According to ωB97M-V/SMD//B3LYP-D4 with no outer waters, [Ni(C₂H₄NO₂)₂(H₂O)₂] in aqueous solution (octahedral, triplet, ligand bound by 2 amine N and 2 carboxyl O; ligand, in any protonation state: glycinate) has a Ni–O(carboxyl) Wiberg bond index of 0.18, a Wiberg bond order between nickel and the ligand's amine nitrogen of 0.21 and a Wiberg bond index between nickel and the aqua ligand of 0.13.